Calculated properties

Within r2SCAN+U shifted to the HSE06 gap, Ni2O4Zn (space group P1, triclinic) is found to have a RI at 589 nm (36° from the c axis) of 3.14, a n (λ = 589 nm, E at 44° to a) of 3.29 and an index of refraction at 34° to the b-axis for a wavelength of 589 nm of 3.47.

CdCl6Ni2 (space group P-31m, trigonal) was studied in r2SCAN+U+rVV10 shifted to the HSE06 gap, where its n_⊥c (λ = 589 nm) equals 1.94 and its n_c(589 nm) equals 1.87.

Within r2SCAN shifted to the HSE06 gap, BaSnO2 (space group P21/c) is found to have a refractive index n_a at 589 nm of 2.31, a refractive index along the b axis at 589 nm of 2.40 and a n_c(589 nm) of 2.59.

Within r2SCAN+U+rVV10 shifted to the HSE06 gap, C4H10CoKN2O7 (space group P2/c, monoclinic) is found to have a RI at 589 nm (8° from the c axis) of 1.58, a refractive index along the b axis at 589 nm of 1.62 and a refractive index at 589 nm nearly normal to the bc plane of 1.70.